{"formula": "orthorhombic SrScPO", "sg": "Pmc2_1, orthorhombic", "case": "N-on-O substitution (NO), 1 in 8", "xc": "DFT-PBEsol", "substitution energy [eV]": 4.59}